Computed values

| formula | system | theory | remark | adsorption energy (negative if bound) [eV] |
|---|---|---|---|---|
| SiH2Cl2 adsorbed on Co/Si-terminated CoSi(100) precovered with 1.9 (Cp) per nm² | 1.56 nm² cell | rev-vdW-DF2 | this method missed its lab check on clean surfaces | -1.87 |